Calculated properties

Tm3CeS6 (P21/m, #11) by r2SCAN meta-GGA → max. spin moment in a sphere (excl. Tm-4f moments) 0.98 Bohr magnetons